formula & space group & system & method & work function φ [eV] & measured \\
\hline
hafnium indium carbide MAX phase & P6$_3$/mmc & (10$\bar{1}$0)-oriented surface & r2SCAN meta-GGA & 3.89 & - \\
Ca$_7$Bi$_3$O$_2$ & I4/mmm & (107)-oriented surface & r²SCAN+rVV10 & 3.10 & - \\
TaNb & Pm-3m & (110) surface & r2SCAN meta-GGA & 4.69 & - \\
terbium metal (Tb) & P6$_3$/mmc & (10$\bar{1}$3)-oriented surface & r²SCAN+rVV10 & 3.14 & Tb (hcp, P63/mmc): work function = 3.09 eV (photoelectric) \\